H interstitial in amorphous In-Ga-O (In:Ga = 2:1) (180-atom cell, configuration 5, Fermi energy at the conduction band edge, ½H2 reference) was studied in DD-PBE0 (remark: a learned potential made the glass; not checked against measurements), where its minimum E_form over sites (q = -1, hydroxyl next to 2 trapped electrons) equals 0.12 eV.
H interstitial in amorphous In-W-O (In:W = 5:1) (165-atom cell, configuration 2, Fermi energy at the conduction band edge, ½H2 reference) was studied in HSE (remark: a learned potential made the glass; not checked against measurements), where its ΔEf of the most stable configuration among the sites, q = +1 equals -1.08 eV and its energy of formation at the most favourable site (charge -1, only the hydride included at -1) equals 0.39 eV.
Within r²SCAN, interstitial H in amorphous In-Si-Zn oxide (In:Si:Zn = 3:1:2) (145-atom sample no. 6, Fermi level at the conduction band minimum, against ½H2) (remark: a learned potential made the glass; not checked against measurements; includes a lasting rearrangement of the glass) is found to have a minimum E_form over sites (q = -1, hydroxyl next to 2 trapped electrons) of 0.03 eV.
an O vacancy in amorphous In-Zn oxide (In:Zn = 1:1) (162-atom sample no. 3, Fermi level at the conduction band minimum, against ½O2) was studied in HSE (remark: a learned potential made the glass; not checked against measurements), where its ΔEf of the most stable configuration among the sites, q = 0 equals 2.26 eV.
Within HSE06 (relaxed in HSE06), hydrogen interstitial (H_i) in a-In-Sn-Zn-O with In:Sn:Zn = 1:1:1 (150-atom cell, configuration 3, Fermi energy at the conduction band edge, ½H2 reference) (remark: a learned potential made the glass; not checked against measurements) is found to have a ΔEf of the most stable configuration among the sites, q = +1 of -1.23 eV and an energy of formation at the most favourable site (charge -1, only the hydride included at -1) of 0.94 eV.
Within DD-PBE0, H interstitial in amorphous In-Ti-O (In:Ti = 5:1) (155-atom cell, configuration 5, Fermi energy at the conduction band edge, ½H2 reference) (remark: a learned potential made the glass; not checked against measurements) is found to have a ΔEf of the most stable configuration among the sites, q = +1 of -0.74 eV, an energy of formation at the most favourable site (charge -1, only the hydride included at -1) of 0.52 eV and a minimum E_form over sites (q = -1, hydroxyl next to 2 trapped electrons) of -0.20 eV.
Within HSE06 (relaxed in HSE06), H interstitial in amorphous In-Zn-O (In:Zn = 1:2) (156-atom cell, configuration 2, Fermi energy at the conduction band edge, ½H2 reference) (remark: a learned potential made the glass; not checked against measurements; includes a lasting rearrangement of the glass) is found to have a minimum E_form over sites (q = -1, hydroxyl next to 2 trapped electrons) of 0.07 eV.
Within HSE, H_i in amorphous SnO2 (156-atom cell, configuration 5, Fermi energy at the conduction band edge, ½H2 reference) (remark: a learned potential made the glass; not checked against measurements) is found to have a ΔEf of the most stable configuration among the sites, q = +1 of -1.69 eV, an energy of formation at the most favourable site (charge -1, only the hydride included at -1) of 0.98 eV and a minimum E_form over sites (q = -1, hydroxyl next to 2 trapped electrons) of -0.32 eV.